crystal, symmetry, system, functional, remark, result
hydroxylated α-Al₂O₃(0001) surface with 15.3 bridging OH groups per nm², -, "band of the wag of SiH2 bonded to Cl and O (mixed with the scissor of SiH2 bonded to Cl and O; one mode per cell) at the reacting site after the step O-H* + SiH2Cl2 → O-SiH2Cl* + HCl, simulation cell of 1.4 nm²", r2SCAN+rVV10, the product may have lower forms, contribution of the assigned motion to the band 45 %
wurtzite AlN with Dy on 25% of the cation sites, -, "stress-free, one quasi-random Al36Dy12N48 cell, lowest unconstrained path found for polarization reversal in 48 formula units", HSE06 on r2SCAN+rVV10 geometries, not checked against measurements, polarization switching barrier 55.2 meV per formula unit
"Mg-doped monoclinic Hf₀.₅Zr₀.₅O₂ (P21/c) with 3.12% of cation sites doped, charge-compensating O vacancies on 1.56% of O sites and uncompensated O vacancies on a further 1.56%", -, "stress-free, Zr₁₆Hf₁₅MgO₆₂ SQS supercell, one configuration", HSE06, not checked against measurements, shortest cell edge in the pseudocubic setting 5.140 Å; second-longest pseudocubic lattice parameter 5.175 Å; longest edge of the pseudocubic cell 5.305 Å
"hydroxyl-terminated monoclinic HfO₂ (-111) (terminal OH: 2.3 nm⁻², bridging OH: 2.3 nm⁻², H₂O: 2.3 nm⁻²)", -, "surface Hf atom (bonded to 7 O; 2.0 Å below the adsorbate-free surface's top heavy atom) beside reacted HCl (split into Cl (on Hf) and H (on O)), adsorbate coverage of 0.76 per nm²", r2SCAN ΔSCF on r2SCAN+rVV10 geometries, "its lab check passed, but had no case like this; other products may be lower; less sure for a transition metal in a compound", XPS chemical shift of Hf 4f7/2 from the substrate component 0.25 eV; initial-state term of ΔEB(Hf 4f7/2) relative to the substrate line 0.10 eV; ΔBE_final(Hf 4f7/2) vs. substrate peak 0.15 eV
Ti₂AlC, P6₃/mmc, "MAX phase, [2-1-10] shear in the (0001) plane with the other five stress components relaxed", r²SCAN, -, length of the most stretched Ti–Al bond at 14% shear strain 3.223 Å; length of the most stretched Ti–Al bond at 15.8% shear strain 3.280 Å; length of the most stretched Ti–Al bond at 17.5% shear strain 3.341 Å
Si diffusion along the (21-31) twin boundary in hcp Ru, -, -, RPBE, the same calculation in r2SCAN missed its lab check, "energy barrier for migration along [-12-1-3] of the pair formed by Si on a Ru site and a Ru vacancy 1.30 eV; migration barrier of the pair of substitutional Si and a vacancy on Ru sites (in the plane, perpendicular to [-12-1-3]) 1.81 eV; Si interstitial/interstitialcy migration energy, [-12-1-3] direction 1.60 eV; migration barrier of the Si interstitial or interstitialcy (in the plane, perpendicular to [-12-1-3]) 2.03 eV"
amorphous 10:1:1 indium-gallium-zinc oxide, -, "O atom (bonded to 3 In and 1 Ga; 2.79 Å from the defect) at an O vacancy (charge 0; the missing O was bonded to 2 Ga and 1 Zn; nearest metals Ga at 1.5 Å, Ga at 1.7 Å, Zn at 2.1 Å, Ga at 3.2 Å and In at 3.5 Å)", r²SCAN, such values missed their lab check; a learned potential made the glass; it may ionize in a larger cell, ¹⁷O C_Q -2.38 MHz; EFG tensor asymmetry 0.33
aqueous [Ge(C2H3O2)2(OH)3]⁻, -, "trigonal bipyramidal, singlet, ligand bound by 2 carboxyl O; ligand, in any protonation state: acetate", B3LYP-D4/C-PCM with 12 explicit outer waters, -, "Ge–O(ligand carboxyl) bond distance (mean) 1.960 Å; average germanium–hydroxide bond distance 1.794 Å; count of donated hydrogen bonds to outer-sphere water 2; hydrogen-bond number NHB (donor: outer waters, acceptor: solute) 7"
"SiH₂(SiH₃)-SiH₃ + HO₂⁻ reaction in water (Si–Si bond oxidation, silicon cluster model)", -, "explicit solvation by 4 extra waters, 1 molar etchant, oxidation in more than one elementary step", DLPNO-CCSD(T)/CBS//B3LYP-D4 plus ωB97M-V/SMD solvation, this method missed its lab check; the change with temperature is unreliable, lg(k/s⁻¹) per bond from Eyring theory at 80 °C and c(etchant) = 1 mol/L 5.2
clean NiSi(010) slab (Miller indices referred to the Pnma cell with b shortest), -, "C atom (bonded to 3 H and C; one of 4 alike) of intact adsorbed SiH3(NiPr2), adsorbate coverage of 0.89 per nm²", r2SCAN ΔSCF on r2SCAN+rVV10 geometries, "not checked against measurements; the thin slab distorts; the surface is metastable, as it has a lower form", C 1s binding energy shift with respect to C bound to 3 H and another C in gaseous SiH₃(NiPr₂) (adsorbate-free surface's work function added) -0.91 eV
bare TiN(100), -, "Si atom (bonded to C and 3 Cl, and to N of the surface) of intact adsorbed SiMeCl3, coverage 0.86 per nm²", PBEsol ΔSCF on r2SCAN+rVV10 geometries, "its lab check passed, but had no case like this; at best metastable, as a reacted form is lower", "Si 2p3/2 binding energy (referenced to the Fermi level, calibrated to one measured line) 102.24 eV"
CH₂CH₂CHCHCH ring adsorbed on Rh(100), -, -, RPBE//rev-vdW-DF2, the same calculation in rev-vdW-DF2 missed its lab check, formation energy relative to CH₄(g) and H₂(g) 5.32 eV